Calculated properties

Calculations on free carriers (electrons) in cubic K2CsSb with r2SCAN+SOC yield a S (900 K, doping 1e+18 cm⁻³) of -624 uV/K, a S (900 K, doping 1e+19 cm⁻³) of -426 uV/K, a S (900 K, doping 1e+20 cm⁻³) of -235 uV/K and a S (900 K, doping 1e+21 cm⁻³) of -87 uV/K. Calculations on valence-band holes in laitakarite (Bi4Se3) (R-3m) with HSE06+SOC yield a S (900 K, doping 1e+18 cm⁻³) of -73 uV/K, a S (900 K, doping 1e+19 cm⁻³) of -72 uV/K, a S (900 K, doping 1e+20 cm⁻³) of -52 uV/K and a S (900 K, doping 1e+21 cm⁻³) of 41 uV/K. Calculations on electrons in Ti2GeO6 (Ibam) with r2SCAN+SOC yield a S (900 K, doping 1e+18 cm⁻³) of -829 uV/K, a S (900 K, doping 1e+19 cm⁻³) of -631 uV/K, a S (900 K, doping 1e+20 cm⁻³) of -433 uV/K and a S (900 K, doping 1e+21 cm⁻³) of -240 uV/K. With HSE06+SOC, we obtain for free carriers (electrons) in orthorhombic Ta2Bi2SrO9 (Cmc21) a S (900 K, doping 1e+18 cm⁻³) of -679 uV/K, a S (900 K, doping 1e+19 cm⁻³) of -481 uV/K, a S (900 K, doping 1e+20 cm⁻³) of -287 uV/K and a S (900 K, doping 1e+21 cm⁻³) of -118 uV/K. With r2SCAN+SOC, we obtain for free carriers (electrons) in bixbyite In2O3 (Ia-3) a S (900 K, doping 1e+18 cm⁻³) of -435 uV/K, a S (900 K, doping 1e+19 cm⁻³) of -243 uV/K and a S (900 K, doping 1e+20 cm⁻³) of -89 uV/K. With r2SCAN+SOC, we obtain for holes in Ba2SnTe3 (C2/c) a S (900 K, doping 1e+18 cm⁻³) of 771 uV/K, a S (900 K, doping 1e+19 cm⁻³) of 573 uV/K, a S (900 K, doping 1e+20 cm⁻³) of 374 uV/K and a S (900 K, doping 1e+21 cm⁻³) of 172 uV/K. Calculations on valence-band holes in trigonal AgYP2S6 (P-31c) with HSE06+SOC yield a S (900 K, doping 1e+18 cm⁻³) of 813 uV/K, a S (900 K, doping 1e+19 cm⁻³) of 614 uV/K, a S (900 K, doping 1e+20 cm⁻³) of 416 uV/K and a S (900 K, doping 1e+21 cm⁻³) of 220 uV/K. With r2SCAN+SOC, we obtain for valence-band holes in cubic Be2Cu (Fd-3m) (remark: The undoped crystal's own electrons and holes change the coefficient by 10 μV/K or more up to 10²¹ per cm³ at 300 K, up to 10²¹ at 600 K and up to 10²¹ at 900 K, and the second set's often at heavier doping and lower temperature too. Those values, of which some even have their sign reversed, hang on the overlap, and on giving electrons and holes the same relaxation time. r2SCAN can close a real gap) a S (900 K, doping 1e+18 cm⁻³) of -1 uV/K, a S (900 K, doping 1e+19 cm⁻³) of -1 uV/K, a S (900 K, doping 1e+20 cm⁻³) of -1 uV/K and a S (900 K, doping 1e+21 cm⁻³) of 0 uV/K. With r2SCAN+SOC, we obtain for free carriers (electrons) in melilite-type V2ZnNa2O7 (remark: The electrons are so heavy that they may hop rather than move in bands, which the calculation assumes) a S (900 K, doping 1e+18 cm⁻³) of -846 uV/K, a S (900 K, doping 1e+19 cm⁻³) of -648 uV/K, a S (900 K, doping 1e+20 cm⁻³) of -449 uV/K and a S (900 K, doping 1e+21 cm⁻³) of -248 uV/K. Calculations on free carriers (electrons) in trigonal BaSb2O6 (P-31m) with r2SCAN+SOC yield a S (900 K, doping 1e+18 cm⁻³) of -536 uV/K, a S (900 K, doping 1e+19 cm⁻³) of -339 uV/K and a S (900 K, doping 1e+20 cm⁻³) of -158 uV/K. With r2SCAN+SOC, we obtain for valence-band holes in monoclinic CH4LiO3P (P21/c) (remark: The holes are so heavy that they may hop rather than move in bands, which the calculation assumes) a S (900 K, doping 1e+18 cm⁻³) of 815 uV/K, a S (900 K, doping 1e+19 cm⁻³) of 616 uV/K, a S (900 K, doping 1e+20 cm⁻³) of 418 uV/K and a S (900 K, doping 1e+21 cm⁻³) of 219 uV/K. Calculations on valence-band holes in monoclinic Ti3Bi4O12 (Cc) with HSE06+SOC yield a S (900 K, doping 1e+18 cm⁻³) of 789 uV/K, a S (900 K, doping 1e+19 cm⁻³) of 591 uV/K, a S (900 K, doping 1e+20 cm⁻³) of 392 uV/K and a S (900 K, doping 1e+21 cm⁻³) of 193 uV/K.